Computed values

Crystal  Space group  Method  Result
BaPdP  P21/c  DFT-r2SCAN  formation energy from the elements -1.10 eV/atom
As in Ga30In6N36  -  VASP (PBE)  defect level position above Ev 0.1451 eV; activation energy for hole capture 0.00150 eV; EPL 2.31 eV; Cn,rad 5.53 10⁻¹³ cm³/s